Computed values

orthorhombic Hf1 Mg1 O6 Sr1 Ti1 [Pmm2, orthorhombic]; DFT (PBEsol) (remark: doubtful: the cell and its end members may not have kept one structure); energy of mixing from Sr2HfTiO6 and Mg2HfTiO6 in the P4mm structure: -6.569 meV/atom